First-principles data

When the Mn-Fe compound MnFe3 in R-3m is calculated with PET-OMat-S (machine-learned potential), the elastic constant C44 is 73.19 GPa, the Poisson's ratio (Hill) is 0.292, the longitudinal wave speed cL in a polycrystal is 5.821 km/s, the polycrystalline shear wave velocity is 3.155 km/s and the elastic-constant Debye temperature TD is 468.6 K.
When the Ti-Zn-Al compound TiZnAl in P63/mmc is calculated with PET-OMat-S (machine-learned potential), the elastic constant C44 is 88.27 GPa, the Poisson's ratio (Hill) is 0.199, the longitudinal wave speed cL in a polycrystal is 6.500 km/s, the polycrystalline shear wave velocity is 3.986 km/s and the elastic-constant Debye temperature TD is 523.8 K.
We ran MACE-MPA-0 (machine-learned potential) on the iron nickel arsenide FeNiAs in P-62m (remark: not the ground state) and found that its elastic constant C44 is 36.61 GPa, its Poisson's ratio (Hill) is 0.352, its longitudinal wave speed cL in a polycrystal is 4.805 km/s, its polycrystalline shear wave velocity is 2.297 km/s and its elastic-constant Debye temperature TD is 328.1 K.
When the Mo-Ru compound Mo8Ru in I4/mmm is calculated with SevenNet-0 (machine-learned potential), the elastic constant C44 is 24.55 GPa, the Poisson's ratio (Hill) is 0.450, the longitudinal wave speed cL in a polycrystal is 5.356 km/s, the polycrystalline shear wave velocity is 1.620 km/s and the elastic-constant Debye temperature TD is 219.5 K.
When In4GeSb2Te in I-42m is calculated with r2SCAN meta-GGA, the elastic constant C44 is 28.11 GPa, the Poisson's ratio (Hill) is 0.286, the longitudinal wave speed cL in a polycrystal is 3.610 km/s, the polycrystalline shear wave velocity is 1.975 km/s and the elastic-constant Debye temperature TD is 202.4 K.
We ran GGA-PBEsol on the Mo-Cr-Mn compound Mo2CrMn in Fm-3m and found that its elastic constant C44 is 95.64 GPa, its Poisson's ratio (Hill) is 0.333, its longitudinal wave speed cL in a polycrystal is 6.694 km/s, its polycrystalline shear wave velocity is 3.351 km/s and its elastic-constant Debye temperature TD is 475.0 K.
We ran PET-OMat-S (machine-learned potential) on the Fe-Co-Ni compound Fe3CoNi12 in P4/mmm and found that its elastic constant C44 is 131.8 GPa, its Poisson's ratio (Hill) is 0.262, its longitudinal wave speed cL in a polycrystal is 5.755 km/s, its polycrystalline shear wave velocity is 3.269 km/s and its elastic-constant Debye temperature TD is 487.2 K.
When the Cr-Co-Ir compound Cr13CoIr2 in P4/mmm is calculated with MACE-MPA-0 (machine-learned potential), the elastic constant C44 is 115.9 GPa, the Poisson's ratio (Hill) is 0.266, the longitudinal wave speed cL in a polycrystal is 5.649 km/s, the polycrystalline shear wave velocity is 3.190 km/s and the elastic-constant Debye temperature TD is 459.9 K.